Formula & Functional & Remark & E$_{m}$ along [1$\bar{1}$0] [eV] & E$_{m}$ along [11$\bar{4}$] [eV] & Minimum migration barrier over directions, relative to the bulk value [eV] & Migration barrier in the easiest direction minus the bulk's, plus the segregation energy [eV] \\
\hline
diffusion of the pair of substitutional Cl and a vacancy on Ru sites along the Σ9 (221)[1-10] symmetric tilt grain boundary in CsCl-type RuAl & RPBE & not checked against measurements & 2.71 & 4.06 & 0.56 & -2.15 \\